Computed values

At the r2SCAN+rVV10 level, a B atom (in BCl2; bonded to 2 Cl, and to C of the surface) of reacted BCl3 (split into BCl2 (on C and Si) and Cl (on Si)) on non-passivated (11-20) surface of 4H-SiC (at a coverage of 0.93/nm²) (remark: other products may be lower) shows a B-Cl bond length (min) of 1.75 Å, a B-Cl bond length (max) of 1.84 Å, a B–C bond length to the surface of 1.52 Å and a Δz above the uppermost heavy atom of the adsorbate-free surface of 1.2 Å.